Computed values

Al4PAs3 (Pmm2); WC; hole mass (harmonic mean over directions) 0.277 m_e